Within r2SCAN, Ti diffusion along the Σ9 (114)[1-10] symmetric tilt grain boundary in bcc W (remark: this method missed its lab check) is found to have an energy penalty for substitutional occupancy by Ti relative to its most stable state there of 0.00 eV, an energy difference between the substitutional Ti–vacancy pair on W sites and the most stable state of Ti there of 2.07 eV and a relative energy of the Ti interstitial or interstitialcy, referenced to the most stable Ti state there of 1.65 eV.